Compound	Theory	Remark	Result
the reaction CF2C(O)CHC(CF3)O* → CF3C(O)CHC(CF)O* + F* on Ru(0001)	harmonic transition-state theory on optB88-vdW//rev-vdW-DF2	the same calculation in rev-vdW-DF2 missed its lab check on barriers	log10 of the rate constant of the forward reaction in s⁻¹ at 200 °C 8.6; log10 of the rate constant of the forward reaction in s⁻¹ at 300 °C 9.3; log10 of the rate constant of the forward reaction in s⁻¹ at 400 °C 9.8; log10 of the reverse reaction rate per site in s⁻¹ at unit coverages and 300 °C 4.7
reaction Mo(CH2CHCH2)Cp(CO)2* + H* → Mo(CH2CHCH2)(CO)2* + CpH* on Mo(321)	harmonic transition-state theory on rev-vdW-DF2	this method missed its lab check on barriers; the barrier may be far too high, as the path may not begin at the reactant's lowest pose; only an estimate, as no saddle converged	log10 of the forward rate constant in s⁻¹ at 200 °C, per site at unit coverages -19.4; log10 of the forward rate constant in s⁻¹ at 300 °C, per site at unit coverages -13.4; log10 of the forward rate constant in s⁻¹ at 400 °C, per site at unit coverages -9.3; log10 of the reverse reaction rate per site in s⁻¹ at unit coverages and 300 °C -16.4